Computed values

| Compound | Space group | System | Method | Remark | Result |
|---|---|---|---|---|---|
| GeWS2Te2 | P3m1, trigonal | - | GGA-PBE | - | density of states within about 0.2 eV of the Fermi level 0.585 states/eV per atom |
| Fe2CoGa | Fm-3m | - | LDA | - | density of states within about 0.2 eV of the Fermi level 1.201 states/eV per atom; mean Fermi velocity 2.372 10⁵ m/s; spin polarisation near the Fermi level -59.38 %; largest spin moment on one atom 1.948 μB |
| barium iron tantalate | P4/mmm, tetragonal | - | LDA | - | density of states within about 0.2 eV of the Fermi level 0.257 states/eV per atom; spin polarisation near the Fermi level -42.29 %; largest spin moment on one atom 2.847 μB |
| YAgO2 | P-6m2, hexagonal | initial symmetry P-6m2 | GGA-PBEsol | doubtful | density of states within about 0.2 eV of the Fermi level 0.128 states/eV per atom |
| L12 TiPt3 | Pm-3m | +0.5% biaxial strain in the (110) plane | GGA-PBE | doubtful: the k-mesh, or the interpolation on it, may be too coarse | density of states within about 0.2 eV of the Fermi level 0.332 states/eV per atom |
| Fe5Co4Ni | P4/mmm, tetragonal | - | GGA-PBEsol | - | density of states within about 0.2 eV of the Fermi level 0.977 states/eV per atom; spin polarisation near the Fermi level -72.14 %; largest spin moment on one atom 2.709 μB |
| TiCr3Al2C2 | P3m1, trigonal | +3% strain applied along the [11-20] axis | GGA-PBEsol | - | density of states within about 0.2 eV of the Fermi level 0.617 states/eV per atom; energy relative to the unstrained cell 9.371 meV/atom; uniaxial stress, positive in tension 8.634 GPa |
| NbAlB4 | Pmmm, orthorhombic | - | GGA-PBE | - | density of states within about 0.2 eV of the Fermi level 0.218 states/eV per atom |
| ZrMoTe4 | P-6m2, hexagonal | - | SCAN | - | density of states within about 0.2 eV of the Fermi level 0.230 states/eV per atom |
| AuTe2Cl | Cmcm, orthorhombic | at 2 GPa | r²SCAN | doubtful | density of states within about 0.2 eV of the Fermi level 0.068 states/eV per atom |
| V3B4 | Immm, orthorhombic | (010) in-plane biaxial strain of -2% | LDA | - | density of states within about 0.2 eV of the Fermi level 0.412 states/eV per atom |
| MgLa2Ge2 | P4/mbm, tetragonal | -3% strain applied along the [110] axis | LDA | - | density of states within about 0.2 eV of the Fermi level 0.410 states/eV per atom |